Simulation summary

A substitutional Ga impurity at the Ti site (Ga$_{Ti}$) in pentatitanium trisilicide (Ti$_5$Si$_3$) [P6$_3$/mcm] (lowest-energy inequivalent site, rich limits bounded by the elemental phases or spontaneous vacancy formation, competing compounds not considered) was studied in RPBE on r2SCAN geometries (remark: not checked against measurements), where its defect formation energy of dissolved Ga, Ti-rich chemical potentials, bulk Ga reference equals 1.71 eV and its defect formation energy of dissolved Ga, Si-rich chemical potentials, bulk Ga reference equals 0.51 eV.
Si on Pb's site in PbZrO3 [Pbam] (on the 4g site with 4 O neighbours at a mean 2.50 Å) was studied in HSE06 (remark: a charge may not be stable; a lower state may be missing; the carriers may be the host's own; the host's gap is unsure), where its E(0/2−) - E$_{VBM}$ equals 3.79 eV and its E$_{CBM}$ - E(0/2−) equals 0.13 eV.
An O atom (of a hydroxyl; neighbours Zn at 2.20 Å (which has 5 O), In at 2.25 Å (6 O), In at 2.32 Å (5 O), In at 2.46 Å (6 O); H at 0.975 Å; 0.98 Å from the defect) at interstitial H (charge +1; as a hydroxyl; nearest metals Zn at 2.6 Å, In at 2.6 Å, In at 2.7 Å, In at 2.7 Å and In at 2.8 Å) in amorphous In-Ga-Zn oxide (In:Ga:Zn = 5:1:3) was studied in r2SCAN ΔSCF (remark: a learned potential made the glass; without the cell's charged background, about 0.2 eV higher per unit of positive charge), where its O 1s chemical shift in binding energy, referenced to the average of all O sites in the defect-free film equals 1.56 eV.
Within r2SCAN + T-matrix and Boltzmann transport, Cl on Sb's site in AlSb [F-43m] (neutral, Cl relaxed off the site, like an interstitial beside a vacancy, 1e20 defects/cm³) (remark: this method missed its lab check) is found to have an average phonon-defect scattering rate at 0.5 THz of 0.34 ns⁻¹, an average phonon-defect scattering rate at 1 THz of 6.8 ns⁻¹, an average phonon-defect scattering rate at 1.5 THz of 60 ns⁻¹, an average phonon-defect scattering rate at 2 THz of 69 ns⁻¹ and an average phonon-defect scattering rate at 3 THz of 110 ns⁻¹.
Within RPBE//rev-vdW-DF2, CH$_3$* on Si-precovered Ni-terminated δ-Ni$_2$Si(100) (cell axes ordered b < a < c, 13.4 Si per nm²) (in-plane cell area 1.05 nm²) (remark: the same calculation in rev-vdW-DF2 missed its lab check on clean surfaces; the surface itself rearranges) is found to have a surface binding energy of the adsorbate, E$_b$ (negative if bound) of -2.62 eV and an adsorption energy penalty vs. the clean surface (positive = weaker binding) of -0.99 eV.
an adlayer of Cp on Al-terminated NiAl(100) (in-plane cell area 1.49 nm²) was studied in RPBE//rev-vdW-DF2 (remark: not checked against measurements; a forced packing, past saturation), where its average formation energy per adsorbate with respect to CH$_4$ and H$_2$ gases, 5.4 adsorbates/nm² equals 7.06 eV.
Within ωB97M-V//ωB97X-D3(BJ), the gas-phase dissociation CoCp(CO)(thf)⁺ → CoCp(CO)⁺ + THF (thf: tetrahydrofuran) (remark: not checked against measurements; a ground state's spin is unsure) is found to have a 0 K dissociation energy of 1.92 eV.
Within DD-PBE0 on HSE06 geometries, Os on Al's site in wurtzite AlN [P63mc] (charge +2, spin 1/2, about Cs symmetry, nucleus: N with 1 Os at 1.94 Å and 3 Al at 1.94 to 1.95 Å, 1.94 Å from the atom with the most spin) (remark: the sign means little, as η is near 1) is found to have a C$_Q$(¹⁴N) of -2.34 MHz.
An O atom (bonded to 1 In, 1 Ga and 2 Zn; 3.83 Å from the defect) at an O vacancy (charge 0; the missing O was bonded to 2 Ga and 2 Zn; nearest metals Ga at 1.5 Å, Ga at 1.6 Å, Zn at 2.5 Å, Zn at 2.8 Å and Zn at 3.3 Å) in a-In–Ga–Zn–O with cation ratio In:Ga:Zn = 1:1:4 was studied in LAK on r2SCAN geometries (remark: such values missed their lab check; a learned potential made the glass; includes a lasting rearrangement of the glass), where its C_Q(¹⁷O) equals -3.17 MHz.
A Zn atom (bonded to 3 O at 1.99 to 2.06 Å and 1 N at 2.00 Å; bonded to the added N; 7.0 Å into the amorphous InGaZn4O7 from the interface) at N on O's site with added H (charge 0; 6.8 Å into the amorphous InGaZn4O7 from the interface) in a stack of amorphous HfO2 on amorphous InGaZn4O7 was studied in HSE06 ΔSCF (remark: atoms' shifts narrowly missed their lab check; one small model of the interface), where its Zn 2p BE shift (reference: mean peak position inside the amorphous InGaZn$_4$O$_7$, defect absent) equals -0.13 eV.
Within HSE06-D3(BJ)//r2SCAN+rVV10, the reaction H2O(g) → OH* + H* (dissociative adsorption) at the two atoms of one dimer (bare Ge and bare Ge) on otherwise Cl-covered Ge(001)-2×1 (2.56 nm² cell) (remark: r2SCAN+rVV10 missed its lab check on barriers) is found to have a forward reaction barrier from the adsorbed state of 1.29 eV, an E$_{TS}$ relative to separated reactants of 0.19 eV and a reverse reaction barrier of 1.46 eV.
Within HSE06, the S-vacancy pair (S$_{O}$–V$_{O}$) in monoclinic gallium oxide (O sites with 3 Ga ligands, mean bond length 1.91 Å, and 3 Ga ligands, mean bond length 1.91 Å, net spin moment 0 μB when the charge is +2 and 1 μB when it is +1, metastable geometry at charge +2) (remark: one charge is never the lowest (negative U); from an extrapolated curve; such values missed their lab check) is found to have an E(q = +1, R$_{eq}$ of q = +2) − E(q = +1, R$_{eq}$ of q = +1) of 1.84 eV.
One impact of a neutral 50 eV Ar atom on structurally rearranged amorphous Si$_3$N$_4$ surface bearing NH$_2$ and NH groups (normal incidence, b = 1.32 Å and 1.86 Å to N atoms at 3.1 Å and 2.8 Å below the top respectively, T$_s$ = 0 K, depth counted from the highest atom of the host, positive below) was studied in r2SCAN molecular dynamics (remark: one trajectory, not a mean; a learned potential made the glass), where its lattice kinetic energy of the slab at time 260 fs equals 9.33 eV.
Within CCSD(T)//ωB97X-D3(BJ), electron-impact ion-pair formation from gas-phase TaF$_4$(NCO) giving TaF$_3$(NCO)⁺ and F⁻ (remark: not checked against measurements) is found to have a reaction threshold energy from thermochemistry at 0 K of 9.77 eV.
Within a mean-field microkinetic model on optB88-vdW//rev-vdW-DF2 (worse than guessing on published processes), thermal ALD of ZrSi2 on Si-terminated ZrSi2(021) (axes c < a < b) from Zr(N(CH3)2)3Cp, then SiH3CH3 (doses: 10 Pa for 2 s then 100 Pa for 10 s, with 5 s purges) (remark: this model missed its lab check; the model has no sink for the precursor's carbon, so any that stays limits growth; no growth of ZrSi2, with solid ZrN favoured; that may be false, as this functional puts deposition too far uphill) is found to have a net Si growth per cycle at 100 °C of 0.00 atoms/nm² and a net Zr growth per cycle at 100 °C of 0.00 atoms/nm².
Within collision-limit rate theory on ωB97M-V//ωB97X-D3(BJ), the gas-phase ligand exchange TiH2Br2 + SiH4 → TiH3Br + SiH3Br (remark: not checked against measurements; no saddle was found, and the real rate may be far lower; the pair may lose H2 instead) is found to have a base-10 logarithm of an upper bound on the probability of reaction per collision (100 °C, high-pressure limit) of -15.9, a base-10 logarithm of an upper bound on the probability of reaction per collision (200 °C, high-pressure limit) of -12.4, a base-10 logarithm of an upper bound on the probability of reaction per collision (300 °C, high-pressure limit) of -10.1 and a base-10 logarithm of an upper bound on the probability of reaction per collision (400 °C, high-pressure limit) of -8.5.
Within transition-state theory on RPBE//r2SCAN+rVV10, the reaction O-H* + WF6 → O-WF5* + HF (first ligand exchange) on 4H-SiC(0001):OH (one OH per top Si) (A = 0.98 nm² per surface cell) (remark: r2SCAN+rVV10 missed its lab check on barriers; a lower path may exist; on the hexagonally stacked one of this polytype's two terraces) is found to have a lg(r/s⁻¹) per free surface site, gas → TS, 1 Torr, 100 °C of -27.3, a lg(r/s⁻¹) per free surface site, gas → TS, 1 Torr, 200 °C of -21.6, a lg(r/s⁻¹) per free surface site, gas → TS, 1 Torr, 300 °C of -17.8 and a lg(r/s⁻¹) per free surface site, gas → TS, 1 Torr, 400 °C of -15.2.
An ordered alloy with Ni on 1 of 16 Ru sites in Ru [P63/mmc] (neutral Ru15Ni cell of symmetry P-6m2) was studied in r2SCAN, where its average lattice parameter a referred to the host unit cell equals 2.694 Å and its c$_{avg}$ (host-cell basis) equals 4.243 Å.
An In atom (bonded to 6 O at 2.05 to 2.28 Å) in indium gallium oxide (amorphous, 1 In per 2 Ga) (quenched sample no. 7, free of defects) was studied in r2SCAN with semicore states (remark: such values missed their lab check, which had only other elements; a learned potential made the glass), where its C_Q (e²qQ/h) of ¹¹⁵In equals -233 MHz.
Within r2SCAN-D4/SMD//B3LYP-D4, the Si-H bond of Si(SiH$_3$)(OH)$_2$-H, a model cluster for silicon, oxidized by aqueous H$_2$O$_2$ in the presence of NH$_3$ (3 additional explicit water molecules, 1 M preassociated etchant, stepwise oxidation) (remark: this method missed its lab check) is found to have a Gibbs energy change ΔG for forming the prereaction complex from the separated reactants at 25 °C of 12.0 kJ mol⁻¹, a relative Gibbs energy of TS1 (Si-O formation, 25 °C, separated reactants taken as zero) of 41.6 kJ mol⁻¹, a Gibbs free energy of the intermediate (adduct) relative to the separated reactants at 25 °C of 18.8 kJ mol⁻¹, a TS2 free energy relative to the sum of the isolated reactants (H-O forms as Si-H and O-O break with H transfer, T = 25 °C) of 23.1 kJ mol⁻¹ and a Gibbs free energy of the product complex relative to the separated reactants at 25 °C of -434.3 kJ mol⁻¹.
Within PBE0-D3(BJ)/SMD//B3LYP-D4, the corner-site SiF-Si bond of a Si10 cluster model of H-terminated Si(111), oxidized in water by ClO⁻ (stepwise oxidative pathway, 1 M etchant, 3 added explicit waters) (remark: this method missed its lab check; the vibrations don't confirm a saddle; only the oxidant's O transfer was searched, and its Cl transfer may be much faster) is found to have an activation free energy at 25 °C (largest rise from the reactants or any earlier minimum) of 45.7 kJ mol⁻¹ and a lg(k/s⁻¹) per bond from Eyring theory at 25 °C and c(etchant) = 1 mol/L of 4.8.
A Cl atom (bonded to 3 Mo of the surface) of reacted WCl5 (split into Cl4W (on Mo and O) and Cl (on Mo)) on 0.5 ML O(3-fold hollow)/Mo(110)-(2×1) (surface coverage 0.89 nm⁻²) was studied in r2SCAN on r2SCAN+rVV10 geometries (remark: other products may be lower), where its Bader charge on Cl in the ground state equals -0.53 e, its final-state Bader charge of Cl, including the core-hole charge equals -0.03 e and its adsorbate Bader electron gain in the core-hole state (overstates charge transfer) equals 0.56.
Within r2SCAN, Zn$_2$SnO$_4$ (P$_{4122}$) doped with W on 3.12% of the Zn sites (7.7×10²⁰ cm⁻³) (neutral impurity under periodic boundary conditions, site surrounded by 6 O, site-symmetry group 2, cell held at the undoped r2SCAN lattice, without spin-orbit coupling) (remark: not checked against measurements) is found to have a rigid-band Fermi level above the CBM of the pristine host at the same electron density of 0.966 eV and a rigid-band DOS at E$_F$ of the host at the same n-type carrier concentration of 1.5e+21 per eV per cm³.
a single In adatom on Si(100)-(2×1):Cl (1 Cl per Si dimer atom) was studied in rev-vdW-DF2 (remark: the same calculation in r2SCAN+rVV10 missed its lab check on barriers), where its adatom migration barrier for hopping in the most favorable direction equals 0.304 eV and its adatom migration barrier for hopping in the second most favorable direction equals 0.344 eV.